Calculated properties

With ωB97X-D3(BJ), we obtain for the encounter complex for gas-phase conversion of IrH<sub>2</sub>F<sub>4</sub> and SiH<sub>4</sub> into IrH<sub>3</sub>F<sub>3</sub> and SiH<sub>3</sub>F by ligand exchange (doublet) a r_Ir–F (bond cleaved in the reaction) of 2.10 Å, a Mayer bond order for the iridium–fluorine bond that undergoes cleavage in the reaction of 0.32, a r_Si–H (bond cleaved in the reaction) of 1.57 Å, a Mayer bond order for the silicon–hydrogen bond that undergoes cleavage in the reaction of 0.71, a r(Ir–H) for the bond made in the reaction of 3.53 Å and a Mayer bond order (MBO) of the Ir–H bond created during the reaction of 0.00. Calculations on the reactant complex of the gas-phase protolysis IrF6 + CH3SH → Ir(CH3S)F5 + HF (quartet) with ωB97X-D3(BJ) yield a r_Ir–F (bond cleaved in the reaction) of 1.95 Å, a Mayer bond order for the iridium–fluorine bond that undergoes cleavage in the reaction of 0.62, a r_H–S (bond cleaved in the reaction) of 1.39 Å, a Mayer bond order for the hydrogen–sulfur bond that undergoes cleavage in the reaction of 0.85, a r(Ir–S) for the bond made in the reaction of 3.62 Å and a Mayer bond order (MBO) of the Ir–S bond created during the reaction of 0.03.